Task: estimate the DFT (r2SCAN) result for an Au-on-Cu substitution (Au(Cu)) in AgCu2PS4 (Pmn2_1) (1 in 8).
Answer: a 7.670 Å, b lattice parameter 6.328 Å, unit-cell parameter c 6.217 Å, average bond length at the dopant site (4 nearest neighbors) 2.631 Å and relative change in mean atomic volume 2.109 %

Task: estimate the DFT (r2SCAN) result for Ru3Ag2Cu2 (P-1).
Answer: mean atomic volume 14 Å³/atom

Task: estimate the DFT-PBEsol result for the (010) face of Ge3Se2Te (P2_1/m) (8.1 Å film).
Answer: surface energy 0.3 J m-2

Q: What does DFT-PBEsol give for the (11-20) face of SrAu3 (R-3m) (4.7 Å film)?
A: The surface energy is 0.8 J m-2.